DFT results

HSE06 gives a defect pair of a vacancy on the N sublattice and H in an interstitial position in wurtzite GaN (P63mc, no. 186) (charge +1, spin 1/2, about Cs symmetry, nucleus: N with 4 Ga at 1.90 to 1.95 Å, 4.76 Å from the atom with the most spin) (remark: this charge is never the stable one) a smallest-magnitude principal value of the ¹⁴N hyperfine tensor of 7.48 MHz, a ¹⁴N HFC principal value Aii (second largest in magnitude) of 7.48 MHz, a largest-magnitude principal value of the ¹⁴N hyperfine tensor of 11.4 MHz and a part of the ¹⁴N hyperfine constant a_iso due to core-electron spin polarization of -1.18 MHz.